PET-OMat-S (machine-learned potential) predicts that Al4ScY3 (110) [P4/mmm, no. 123] (thickness t = 4.9 Å) has a surface energy per unit area of 1.02 J m-2.
PET-OMAD-S (machine-learned potential) predicts that the (110) surface of Y3CuZn2 [P4/mmm] (9.8 Å film) has a surface energy per unit area of 0.99 J m-2.
HISS gives Al2FeMn (100) [I-4m2, no. 119] (thickness t = 5.4 Å) (remark: doubtful: it includes the strain energy of another functional's geometry) a surface energy per unit area of 1.50 J m-2.
r2SCAN+D3(BJ)-ATM predicts that AlNaSe2 (100) [I4/mcm, no. 140] (thickness t = 11.3 Å) has a surface energy per unit area of 0.29 J m-2.